Simulation summary

Mg2Au4AlGa in P-3m1, 1 + 1 superlattice by GGA-PBEsol -> ΔE$_{f}$ -0.5 eV/atom
ZnHg$_{2}$SSe$_{2}$ in Cmc2$_{1}$ by SG4 -> cell volume per atom 25 Å³/atom